Computed values

FeMn (space group No. 221) | GGA-PBEsol | formation energy per atom 0.08 eV atom⁻¹
Al4Mg3 (space group No. 12) | GGA-PBEsol | density of states N(E) averaged over approximately E_F ± 0.4 eV 0.392 states/eV per atom